Simulation summary

K2InUBr6 (space group C2/m) | r2SCAN+U shifted to the HSE06 gap | n(589 nm) at 4° from the a axis 1.88 | refractive index nb at 589 nm 1.88 | refractive index approximately perpendicular to (001) at a wavelength of 589 nm 1.90
AgNbO3 (space group R3c) | r2SCAN shifted to the HSE06 gap | ordinary-ray index of refraction at a wavelength of 589 nm 2.50 | real part of the refractive index for E ∥ c at 589 nm 2.37